compound	case	method	remark	number of electrons transferred per unit area from layer 1 to layer 2 above it [×10¹² cm⁻²]	number of electrons transferred per unit area from layer 2 to layer 3 above it [×10¹² cm⁻²]
trilayer with MoS2 outer layers and a WS2 middle layer, arranged AbA CaC AcA starting from the lowest layer	stacking sequence read from the bottom up, capital letters denote anions, lattice-matched by strain	r²SCAN+rVV10	not checked against measurements	-2.74	1.00